formula  symmetry  system  theory  remark  result
TiZrS$_{4}$  R-3m  at 10 GPa  TPSS  -  density of electronic states g(E) within roughly 0.4 eV on either side of the Fermi level 0.372 states/eV per atom
Nb$_{2}$MoRu$_{9}$  P4/mmm  -  DFT-PBE  -  density of electronic states g(E) within roughly 0.4 eV on either side of the Fermi level 1.063 states/eV per atom
Sn$_{4}$S$_{7}$Te  P3m1  -1.5% biaxial strain in the (0001) plane  r2SCAN+D3(BJ)  -  density of electronic states g(E) within roughly 0.4 eV on either side of the Fermi level 0.133 states/eV per atom; strain energy 5.556 meV atom⁻¹; ⟨σ$_{∥}$⟩ (tension positive) -2.469 GPa
TiV$_{2}$NbO$_{8}$  Pmmm  +1.6% uniaxial strain along [100]  DFT (LDA)  -  density of electronic states g(E) within roughly 0.4 eV on either side of the Fermi level 0.530 states/eV per atom; spin polarization ratio near the Fermi energy 74.70 %; highest spin moment of any atom 1.274 μB
CoPt2RuSi8  P4mm  -  DFT (LDA)  -  density of electronic states g(E) within roughly 0.4 eV on either side of the Fermi level 0.296 states/eV per atom
NiRu$_{3}$Si$_{8}$  Pm-3m  on the lattice of Co3NiSi8  SCAN  -  density of electronic states g(E) within roughly 0.4 eV on either side of the Fermi level 0.332 states/eV per atom
VFe$_{6}$Co$_{5}$  Cmmm  -  optB88-vdW  doubtful  density of electronic states g(E) within roughly 0.4 eV on either side of the Fermi level 0.904 states/eV per atom; spin polarization ratio near the Fermi energy -49.95 %; highest spin moment of any atom 2.710 μB
Fe$_{3}$Co$_{2}$Cu$_{7}$  P-4m2  on the lattice of Fe3Co2Ni7  DFT-PBEsol  -  density of electronic states g(E) within roughly 0.4 eV on either side of the Fermi level 0.867 states/eV per atom; spin polarization ratio near the Fermi energy -61.96 %; highest spin moment of any atom 2.515 μB
ThP2C  R-3m  on the lattice of ThB2C  DFT-r2SCAN  -  density of electronic states g(E) within roughly 0.4 eV on either side of the Fermi level 0.365 states/eV per atom
Ga$_{2}$ScB$_{3}$P$_{6}$  P3m1  -  DFT-PBEsol  doubtful  density of electronic states g(E) within roughly 0.4 eV on either side of the Fermi level 0.239 states/eV per atom
HfTaVC$_{3}$  C2/c  -  DFT-PBE  -  density of electronic states g(E) within roughly 0.4 eV on either side of the Fermi level 0.421 states/eV per atom
AgCuAs2S2  Pmn2_1  +0.5% biaxial strain in the (001) plane  DFT-PBE  -  density of electronic states g(E) within roughly 0.4 eV on either side of the Fermi level 0.099 states/eV per atom; strain energy 0.231 meV atom⁻¹; ⟨σ$_{∥}$⟩ (tension positive) 0.330 GPa